Relaxed structures from a DFT study of interstitial Cu at the As core of the 30° Shockley partial in AlAs (F-43m)

They can include metastable forms and reference structures, such as a clean host or a free molecule. Learned potentials proposed many of the starting structures, and made any amorphous part.

The defect in the dipole's cell (Al288As288Cu, charge -2, net moment 1 μB), relaxed in r2SCAN:
577
Lattice="21.4726 -19.6914 0.9582 20.3661 19.6914 -0.876 0 0 16.0645" pbc="T T T"
As 12.513 9.417 -0.377
Al 14.849 10.228 -0.253
Al 28.777 10.263 -0.307
As 17.217 6.14 -0.207
As 24.192 6.138 -0.174
Al 19.541 6.953 -0.172
Al 26.503 6.959 -0.228
As 19.518 9.412 -0.183
As 26.473 9.415 -0.228
Al 21.84 10.232 -0.176
As 14.875 12.692 -0.225
Al 24.165 13.518 -0.167
Al 24.259 3.681 -0.119
As 21.846 12.691 -0.138
Al 17.209 13.509 -0.147
As 17.268 15.968 -0.055
As 24.2 15.976 -0.086
Al 15.149 0.405 0.024
Al 19.602 16.804 -0.029
As 12.864 -0.433 0.08
Al 26.907 -2.862 0.223
Cu 9.524 -0.623 0.172
Al 12.972 -2.891 0.258
As 29.341 -6.953 0.383
As 31.69 -3.599 0.372
Al 10.724 -6.197 0.454
Al 31.67 -6.084 0.474
As 10.697 -3.757 0.451
As 8.404 -6.988 0.605
Al 6.152 -2.871 0.741
Al 34.044 -2.821 0.831
As 6.243 -0.406 0.913
Al 3.971 0.425 0.963
As 41.241 -0.424 1.087
Al 38.955 0.412 1.143
As 34.204 -0.377 1.232
As 4.238 2.883 1.217
Al 6.607 3.669 1.292
As 6.656 6.141 1.38
Al 34.543 3.749 1.482
As 34.587 6.196 1.517
Al 9.003 6.927 1.549
As 32.234 3.022 1.638
Al 11.345 10.263 1.608
As 11.427 2.817 1.667
As 13.705 6.134 1.708
Al 29.956 7.019 1.661
As 29.94 9.462 1.681
Al 13.751 3.667 1.783
Al 27.724 3.688 1.83
As 20.711 6.136 1.843
As 27.665 6.149 1.773
Al 16.035 6.95 1.789
Al 23.027 6.953 1.834
As 16.023 9.413 1.767
As 22.997 9.41 1.827
Al 18.351 10.23 1.823
Al 25.312 10.229 1.789
As 25.304 12.681 1.827
As 30.077 -0.43 1.919
As 18.463 2.863 1.886
As 25.422 2.861 1.894
Al 20.777 3.678 1.9
As 18.367 12.69 1.861
Al 20.693 13.514 1.88
Al 23.069 16.812 1.946
As 23.259 -0.42 2.036
Al 18.608 0.407 2.027
Al 25.562 0.405 2.004
As 20.743 15.973 1.968
As 16.313 -0.415 2.053
Al 11.71 0.393 2.092
As 18.749 -16.816 2.216
Al 21.067 -15.986 2.181
Al 21.14 -6.148 2.249
As 21.083 -3.691 2.176
Al 16.428 -2.871 2.189
Al 23.397 -2.875 2.181
As 21.141 -13.525 2.253
Al 16.528 -12.688 2.311
Al 23.466 -12.706 2.264
As 16.533 -10.234 2.332
As 23.491 -10.244 2.286
Al 18.846 -9.42 2.287
Al 25.821 -9.434 2.331
As 18.825 -6.963 2.264
As 25.812 -6.971 2.298
Al 14.18 -6.156 2.332
As 14.133 -3.704 2.269
As 28.097 -3.69 2.271
Al 30.419 -2.832 2.308
Al 32.207 0.67 2.305
Al 11.895 -9.436 2.446
Al 28.14 -6.15 2.367
As 30.496 -10.28 2.467
As 11.878 -6.991 2.457
As 32.838 -6.947 2.514
Al 9.565 -2.98 2.513
As 9.564 -0.581 2.488
Al 7.248 -6.188 2.636
Al 35.182 -6.16 2.731
As 7.252 -3.75 2.716
As 35.236 -3.699 2.821
Al 37.591 -2.888 2.919
Al 7.433 0.417 2.947
As 2.833 -0.414 2.971
Al 0.545 0.418 3.034
As 37.803 -0.433 3.129
Al 35.506 0.37 3.225
As 7.788 2.85 3.313
As 35.66 2.852 3.45
Al 33.431 7.007 3.539
Al 10.175 3.585 3.612
As 10.176 6.078 3.589
As 12.512 9.416 3.64
Al 31.142 3.83 3.678
As 31.102 6.263 3.666
Al 12.505 6.935 3.692
Al 28.781 10.253 3.709
As 14.959 2.856 3.824
As 28.888 2.862 3.826
As 17.217 6.138 3.81
As 24.193 6.138 3.841
Al 19.54 6.952 3.845
Al 26.504 6.964 3.786
As 19.518 9.411 3.833
As 26.473 9.417 3.787
Al 14.847 10.232 3.764
Al 21.84 10.232 3.84
As 14.869 12.699 3.793
As 21.949 2.859 3.918
Al 17.278 3.678 3.876
Al 24.255 3.68 3.894
As 21.847 12.69 3.878
Al 17.204 13.511 3.872
Al 24.166 13.516 3.852
As 24.205 15.975 3.933
As 19.79 -0.416 4.041
As 26.691 -0.421 4.044
Al 22.088 0.403 4.028
Al 28.993 0.384 3.964
As 17.259 15.972 3.969
Al 19.594 16.806 3.99
As 12.882 -0.436 4.118
Al 15.157 0.401 4.06
As 22.216 -16.81 4.18
Al 17.595 -15.995 4.238
Al 24.554 -15.986 4.19
As 17.603 -3.693 4.199
As 24.578 -3.697 4.211
Al 19.907 -2.872 4.171
Al 26.898 -2.869 4.246
As 17.668 -13.53 4.304
As 24.627 -13.522 4.272
Al 19.984 -12.707 4.269
Al 26.967 -12.718 4.34
As 20.003 -10.245 4.292
Al 15.373 -9.421 4.348
Al 22.324 -9.427 4.29
As 15.351 -6.97 4.33
As 22.309 -6.968 4.265
Al 24.633 -6.155 4.292
Al 17.658 -6.147 4.27
Al 12.971 -2.892 4.283
As 13.065 -10.242 4.433
As 26.996 -10.247 4.352
As 29.344 -6.95 4.399
As 31.702 -3.59 4.383
Al 29.332 -9.43 4.453
Al 10.726 -6.202 4.494
Al 31.673 -6.081 4.489
As 10.702 -3.77 4.514
As 8.405 -6.996 4.624
Al 6.159 -2.881 4.763
Al 34.079 -2.852 4.834
As 6.282 -0.418 4.94
Al 32.274 0.67 4.894
Al 4.005 0.422 4.99
As 41.211 -0.42 5.106
Al 38.916 0.411 5.174
As 4.243 2.881 5.236
As 34.408 -0.444 5.267
Al 6.606 3.674 5.317
As 6.656 6.144 5.399
Al 34.564 3.754 5.478
As 34.594 6.2 5.526
Al 9.004 6.926 5.568
Al 11.344 10.263 5.624
As 11.412 2.796 5.679
As 32.275 3 5.658
As 13.7 6.123 5.724
Al 29.95 7.023 5.693
As 29.939 9.462 5.706
Al 13.74 3.652 5.797
Al 27.714 3.69 5.819
As 27.66 6.149 5.787
Al 16.03 6.945 5.804
Al 23.029 6.953 5.85
As 16.02 9.409 5.781
As 22.997 9.408 5.844
Al 18.349 10.226 5.838
Al 25.312 10.227 5.807
As 25.304 12.678 5.846
As 18.469 2.863 5.901
As 25.414 2.861 5.906
Al 20.781 3.679 5.917
As 20.713 6.136 5.859
As 18.367 12.686 5.875
Al 20.692 13.512 5.895
As 30.271 -0.364 5.964
Al 18.635 0.408 6.04
Al 25.531 0.404 6.031
As 20.742 15.971 5.98
Al 23.066 16.811 5.961
As 16.352 -0.421 6.062
As 23.237 -0.424 6.057
Al 11.65 0.359 6.099
As 18.739 -16.816 6.233
Al 21.062 -15.987 6.197
As 21.079 -3.693 6.193
Al 16.439 -2.877 6.203
Al 23.393 -2.877 6.198
As 21.139 -13.524 6.27
Al 16.533 -12.686 6.324
Al 23.465 -12.704 6.281
As 16.534 -10.233 6.347
As 23.493 -10.241 6.302
Al 18.846 -9.419 6.302
Al 25.824 -9.429 6.349
As 18.824 -6.963 6.281
As 25.821 -6.963 6.314
Al 14.189 -6.165 6.346
Al 21.138 -6.149 6.265
As 14.149 -3.714 6.28
As 28.122 -3.669 6.284
Al 30.449 -2.795 6.32
Al 28.15 -6.135 6.383
As 30.496 -10.281 6.484
Al 11.903 -9.463 6.46
As 11.899 -7.03 6.465
As 32.835 -6.947 6.531
Al 9.566 -2.978 6.569
Al 7.249 -6.191 6.655
As 7.251 -3.754 6.743
Al 35.178 -6.159 6.757
As 35.222 -3.697 6.861
Al 37.574 -2.88 6.944
As 9.593 -0.596 6.905
As 2.827 -0.415 6.973
Al 0.546 0.42 7.034
Al 7.424 0.397 6.997
As 37.753 -0.42 7.177
Al 35.457 0.435 7.307
As 7.784 2.84 7.331
As 35.657 2.894 7.477
Al 10.173 3.574 7.63
As 10.175 6.07 7.606
Al 33.432 6.988 7.556
Al 31.118 3.761 7.67
As 31.112 6.209 7.673
Al 12.503 6.933 7.707
As 12.511 9.414 7.655
Al 28.776 10.254 7.727
As 14.963 2.853 7.835
As 28.851 2.884 7.833
As 17.218 6.139 7.825
Al 26.502 6.956 7.805
As 19.517 9.412 7.849
As 26.471 9.41 7.804
Al 14.847 10.226 7.779
As 14.873 12.691 7.807
Al 29.024 0.435 7.916
As 21.953 2.859 7.936
Al 17.278 3.679 7.889
Al 24.26 3.68 7.913
As 24.191 6.137 7.859
Al 19.541 6.953 7.86
Al 21.838 10.231 7.856
As 21.843 12.689 7.895
Al 17.207 13.507 7.885
Al 24.162 13.516 7.868
As 24.194 15.972 7.949
As 26.724 -0.412 8.032
As 17.265 15.967 7.976
Al 19.598 16.804 8.002
As 12.928 -0.446 8.091
As 19.79 -0.417 8.068
Al 15.188 0.397 8.054
Al 22.086 0.403 8.055
As 22.216 -16.809 8.194
Al 24.554 -15.986 8.208
As 17.606 -3.695 8.219
As 24.583 -3.691 8.225
Al 19.908 -2.873 8.19
Al 17.601 -15.986 8.26
As 17.669 -13.523 8.322
As 24.626 -13.522 8.287
Al 19.984 -12.703 8.286
As 20.004 -10.241 8.308
Al 22.325 -9.424 8.307
As 15.352 -6.976 8.35
As 22.311 -6.964 8.281
Al 17.658 -6.15 8.289
Al 24.635 -6.151 8.306
Al 12.984 -2.902 8.289
Al 26.906 -2.862 8.255
Al 26.968 -12.723 8.361
As 26.996 -10.251 8.37
Al 15.37 -9.428 8.366
As 29.341 -6.953 8.416
As 31.689 -3.598 8.404
As 13.064 -10.259 8.455
Al 29.331 -9.432 8.469
Al 10.746 -6.26 8.497
Al 31.669 -6.084 8.507
As 10.744 -3.852 8.505
As 8.408 -7 8.641
Al 6.143 -2.87 8.78
Al 34.044 -2.82 8.863
As 6.211 -0.409 8.972
Al 3.954 0.426 9.012
As 41.234 -0.424 9.111
Al 38.95 0.412 9.171
As 34.205 -0.376 9.263
As 4.236 2.882 9.256
Al 6.611 3.654 9.341
As 6.657 6.13 9.42
Al 34.542 3.748 9.516
As 34.586 6.195 9.553
Al 9.003 6.922 9.584
Al 11.344 10.261 9.64
As 11.431 2.799 9.693
As 32.234 3.022 9.671
As 13.704 6.129 9.737
Al 29.955 7.012 9.694
As 29.941 9.453 9.714
Al 13.749 3.66 9.809
As 27.664 6.145 9.806
Al 16.033 6.948 9.82
As 16.021 9.412 9.799
Al 25.312 10.229 9.821
As 18.466 2.864 9.916
As 25.421 2.86 9.927
Al 20.778 3.68 9.931
Al 27.723 3.686 9.863
As 20.712 6.137 9.874
Al 23.028 6.953 9.866
As 22.997 9.409 9.86
Al 18.349 10.228 9.855
As 18.364 12.688 9.893
As 25.306 12.68 9.859
Al 20.689 13.512 9.912
As 9.521 -0.611 10.027
As 30.077 -0.43 9.952
Al 25.562 0.404 10.038
As 20.735 15.97 10
Al 23.058 16.809 9.977
As 16.343 -0.419 10.083
As 23.259 -0.42 10.072
Al 11.71 0.355 10.062
Al 18.627 0.409 10.061
As 18.747 -16.816 10.248
Al 21.065 -15.985 10.213
As 21.083 -3.691 10.211
Al 16.44 -2.875 10.221
Al 23.397 -2.875 10.214
As 21.139 -13.523 10.285
Al 16.527 -12.689 10.344
Al 23.465 -12.705 10.296
As 23.49 -10.243 10.318
Al 18.845 -9.42 10.32
As 18.825 -6.963 10.299
As 25.811 -6.971 10.331
Al 21.139 -6.148 10.282
As 14.151 -3.713 10.298
As 28.096 -3.69 10.304
Al 30.419 -2.831 10.34
Al 32.208 0.67 10.338
As 16.533 -10.235 10.367
Al 25.82 -9.434 10.365
Al 14.188 -6.165 10.363
Al 28.14 -6.149 10.4
As 30.495 -10.284 10.5
Al 11.905 -9.469 10.482
As 11.902 -7.038 10.493
As 32.837 -6.948 10.546
Al 9.575 -2.972 10.491
Al 7.25 -6.184 10.667
As 7.258 -3.746 10.75
Al 35.181 -6.161 10.763
As 35.235 -3.699 10.853
Al 37.589 -2.888 10.951
As 2.798 -0.417 11
Al 7.514 0.355 10.983
Al 0.523 0.421 11.064
As 37.803 -0.433 11.16
Al 35.506 0.37 11.257
As 7.809 2.811 11.349
As 35.659 2.852 11.484
Al 10.186 3.574 11.64
As 10.18 6.07 11.62
Al 33.433 7.004 11.579
Al 31.142 3.829 11.712
As 31.103 6.261 11.7
Al 12.507 6.935 11.721
As 12.512 9.415 11.671
Al 28.781 10.252 11.739
As 17.218 6.139 11.841
Al 26.503 6.963 11.819
As 26.473 9.417 11.819
Al 14.846 10.232 11.796
As 14.868 12.699 11.825
As 14.961 2.858 11.852
As 28.887 2.862 11.86
Al 17.279 3.679 11.906
Al 24.255 3.68 11.927
As 24.193 6.138 11.873
Al 19.541 6.952 11.876
As 19.518 9.411 11.864
Al 21.839 10.231 11.872
As 21.845 12.689 11.91
Al 17.203 13.511 11.904
Al 24.164 13.516 11.881
Al 28.993 0.384 11.998
As 21.949 2.859 11.951
As 17.257 15.971 12.001
As 24.198 15.972 11.96
Al 19.591 16.806 12.023
As 12.886 -0.438 12.107
As 19.789 -0.416 12.084
As 26.691 -0.421 12.078
Al 15.157 0.403 12.062
Al 22.087 0.403 12.066
As 22.211 -16.809 12.213
Al 24.55 -15.984 12.224
As 17.605 -3.691 12.238
As 24.577 -3.697 12.245
Al 19.908 -2.871 12.207
Al 17.594 -15.995 12.271
As 17.667 -13.53 12.337
As 24.625 -13.52 12.304
Al 19.983 -12.706 12.301
As 20.002 -10.244 12.325
Al 22.323 -9.427 12.323
As 22.309 -6.967 12.299
Al 24.632 -6.154 12.324
Al 17.659 -6.146 12.307
Al 12.977 -2.893 12.297
Al 26.898 -2.868 12.279
Al 26.967 -12.722 12.374
As 26.996 -10.25 12.385
Al 15.373 -9.42 12.384
As 15.352 -6.968 12.369
As 29.344 -6.951 12.431
As 31.702 -3.591 12.416
As 13.067 -10.246 12.481
Al 29.332 -9.432 12.485
Al 10.733 -6.218 12.498
Al 31.673 -6.081 12.521
As 10.717 -3.791 12.492
As 8.408 -6.997 12.652
Al 6.147 -2.872 12.788
Al 34.079 -2.853 12.867
Al 32.276 0.669 12.927
As 6.237 -0.41 12.962
Al 3.973 0.425 13.006
As 41.204 -0.421 13.142
Al 38.911 0.411 13.208
As 34.409 -0.445 13.3
As 4.242 2.882 13.266
Al 6.617 3.655 13.34
As 6.659 6.13 13.429
Al 34.565 3.754 13.514
As 34.595 6.2 13.565
Al 9.005 6.922 13.596
As 11.433 2.808 13.716
As 32.276 3 13.691
Al 29.951 7.026 13.726
As 29.939 9.466 13.738
Al 11.344 10.262 13.656
Al 13.751 3.665 13.828
As 13.705 6.133 13.754
As 27.661 6.151 13.82
Al 16.035 6.95 13.835
As 16.023 9.413 13.813
Al 25.314 10.23 13.838
As 9.488 -0.577 13.914
As 18.465 2.864 13.934
As 25.414 2.862 13.939
Al 20.779 3.678 13.949
Al 27.714 3.692 13.852
As 20.712 6.136 13.891
Al 23.029 6.953 13.882
As 22.998 9.41 13.876
Al 18.351 10.228 13.87
As 18.368 12.688 13.907
As 25.306 12.682 13.875
Al 20.693 13.512 13.926
As 30.272 -0.364 13.996
As 20.742 15.971 14.012
Al 23.066 16.811 13.989
As 16.32 -0.415 14.095
As 23.237 -0.423 14.093
Al 11.694 0.367 14.094
Al 18.614 0.408 14.075
Al 25.53 0.405 14.065
Al 21.059 -15.986 14.23
As 21.079 -3.692 14.228
Al 16.432 -2.871 14.237
Al 23.392 -2.877 14.232
As 18.737 -16.817 14.265
As 21.138 -13.524 14.302
Al 23.464 -12.703 14.313
As 23.492 -10.24 14.334
Al 18.846 -9.418 14.337
As 18.824 -6.963 14.317
As 25.821 -6.963 14.346
Al 21.138 -6.148 14.299
As 14.138 -3.702 14.313
As 28.122 -3.669 14.316
Al 16.533 -12.685 14.359
As 16.535 -10.232 14.383
Al 25.823 -9.428 14.38
Al 14.183 -6.155 14.38
Al 28.151 -6.135 14.414
Al 30.449 -2.795 14.353
As 30.496 -10.284 14.515
Al 11.898 -9.444 14.498
As 11.887 -7.004 14.501
Al 9.553 -2.937 14.498
As 32.835 -6.947 14.563
Al 7.25 -6.184 14.679
Al 35.178 -6.16 14.789
As 7.254 -3.745 14.763
As 35.223 -3.698 14.894
Al 37.575 -2.88 14.977
As 2.822 -0.415 15.004
Al 7.487 0.39 14.989
Al 0.543 0.42 15.07
As 37.754 -0.421 15.214
Al 35.458 0.433 15.342
As 7.799 2.834 15.363
As 35.658 2.892 15.511
As 10.179 6.076 15.637
Al 33.43 6.999 15.591
Al 10.181 3.583 15.656
Al 31.119 3.764 15.703
As 31.112 6.213 15.706
Al 12.507 6.937 15.738
Al 29.025 0.436 15.948
As 14.959 2.859 15.87
As 28.852 2.886 15.865
Al 17.278 3.679 15.923
As 21.951 2.859 15.969
As 19.778 -0.416 16.1
As 26.726 -0.412 16.064
Al 22.077 0.403 16.087
As 22.216 -16.809 16.224
Al 24.554 -15.985 16.234
Al 19.903 -2.872 16.223
Al 17.602 -15.987 16.293
As 24.626 -13.521 16.318
Al 19.985 -12.703 16.319
As 20.006 -10.242 16.341
Al 22.326 -9.425 16.339
As 22.312 -6.965 16.313
Al 24.636 -6.151 16.338
Al 17.654 -6.147 16.322
As 17.597 -3.691 16.253
As 24.585 -3.691 16.257
As 17.67 -13.524 16.355
Al 26.968 -12.722 16.384
As 26.996 -10.251 16.398
Al 15.368 -9.422 16.399
As 15.346 -6.968 16.383
As 13.059 -10.245 16.492
Al 29.331 -9.432 16.499
